Simulation summary

rutile-phase TiO2 containing 2 Al in place of Ti and 1 vacant O site per 8 formula units (lowest arrangement found, (110) film strained 50% of the way to the lattice of SnO2, space group P1) was studied in r2SCAN+rVV10 (remark: not checked against measurements), where its computed band gap equals 2.59 eV.
The reaction HfCp2Cl2 → Hf(C5H5)2Cl* + Cl* (HfCp2Cl2 = dichlorobis(cyclopentadienyl)hafnium) at a full inhibitor layer of (dimethylamino)trimethylsilane (bound by SiMe3(NMe2) → SiC5H14N* + ½ H2; 2.0 per nm²) on W (110), bare (cell footprint 1.48 nm², gas pressure set to 10 Pa) was studied in transition-state theory on optB88-vdW//r2SCAN+rVV10 (remark: not checked against measurements; its electronic state is in doubt; the inhibitors move aside, over an unknown barrier; with estimated vibrations), where its log10 of the rate constant of the reaction from the adsorbed state in s⁻¹ (250 °C) equals 2.0.
an isolated pair of neutral Si and Ag atoms (lowest electronic state found, relative to the separate atoms) was studied in scalar-relativistic PBE0 (remark: not checked against measurements), where its interaction energy (1.1 Å apart) equals 62.81 eV, its interaction energy (1.2 Å apart) equals 39.26 eV, its interaction energy (1.3 Å apart) equals 24.73 eV, its interaction energy (1.4 Å apart) equals 15.53 eV, its interaction energy (1.5 Å apart) equals 9.525 eV and its interaction energy (1.6 Å apart) equals 5.473 eV.
An O atom (bonded to 2 Si at 1.64 to 1.68 Å and 1 Hf at 2.54 Å; 0.9 Å into the amorphous SiO2 from the SiO2/HfO2 interface nearest the channel's lower face) in a stack of HfO2/SiO2 on Si(001) was studied in HSE06 ΔSCF (remark: atoms' shifts narrowly missed their lab check; one small model of the interface), where its core-level O 1s binding-energy shift (relative to the mean line inside the amorphous SiO2 on the channel's upper face) equals 0.73 eV.
Within DD-RSH-CAM, a substitutional lanthanum atom in cubic diamond (C) (remark: a charge may not be stable; this method missed its lab check) is found to have a highest stable charge of 2 e.
Within r2SCAN+rVV10 in VASP, Me2AlCl on bare TiC(100) (molecular adsorption, coverage 0.82 nm⁻²) (remark: this method missed its lab check; counts from the monomer, though the vapour can be largely dimers) is found to have an adsorption energy (negative if bound) of -2.11 eV.
the aqueous cleavage of the Ge-Te bond of GeH2(OH)-TeGeH3 (a cluster model of GeTe) by HCl (3 further explicit waters, etchant at 1 mol/L, its parts already together, direct path with no adduct) was studied in ωB97M-V/SMD//B3LYP-D4 (remark: this method missed its lab check), where its Gibbs energy of the reactant complex relative to the separated reactants (25 °C) equals 11.4 kJ/mol, its Gibbs energy of the transition state relative to the separated reactants (Ge-Cl forms and Ge-Te breaks, 25 °C) equals 56.4 kJ/mol and its Gibbs energy of the product complex relative to the separated reactants (25 °C) equals 30.5 kJ/mol.
C trapped at a vacancy of Ni in Ni3Si (Pm-3m) (C next to 5 Ni, including the vacancy's formation, C taken from CH4 with release of H2, removed Ni referred to the pure element) was studied in PBEsol on rescaled r2SCAN geometries (remark: not checked against measurements), where its solution energy (without zero-point energy) equals 3.91 eV and its solution energy (with zero-point energy from r2SCAN) equals 3.39 eV.